Calculated properties

With PBEsol, we obtain for a Se substitutional on As (Se_As) (site 3 of 3) in Al7N2As5 (#8) (on 1 of 10 sublattice sites) (remark: doubtful: it relaxed to a cell whose proportions differ from the given one's by over 8%) a substitution energy of -0.46 eV.